DFT results

Within r2SCAN, a free-standing 0.71 nm thick (111) film of Al3Sc (space group Pm-3m) (3 atomic layers, with 3.5 H atoms/nm² adsorbed in an ordered layer on the top face) is found to have a density of states at the Fermi level (per atom of the conductor) of 0.367 states/(eV atom). P on Sb's site in orthorhombic Sb2Se3 (space group Pnma) (on the 4c site with 6 Se neighbours at a mean 2.95 Å) was studied in r²SCAN+rVV10, where its Bader charge of the P atom (defect charge +2) equals 0.42 e, its Bader charge of the P atom (defect charge 0) equals 0.43 e and its Bader charge of the P atom (defect charge -2) equals 0.10 e. Within r²SCAN+rVV10, the etch step CH3F(g) → CH3 (on 1 O) + F (on 2 In) (CH3F breaking its C-F bond) on clean bixbyite-type In2O3(111) (supercell cross-section 1.78 nm²) is found to have a change in the cell's outward dipole (with the products adsorbed, from the surface before the step) of 0.15 e Å. Within r2SCAN, a vacancy–boron defect pair (VO–BSi) in low quartz (SiO2) (lowest-energy structure taken separately for each charge) (remark: its two charges lie on unlike sites or axes; not checked against measurements) is found to have a transition level above valence band (+1/0) of 3.74 eV, a pressure coefficient of the transition level's height above the valence band (+1/0) of 1 meV/GPa and a pressure coefficient of the transition level's depth below the conduction band (+1/0) of 92 meV/GPa.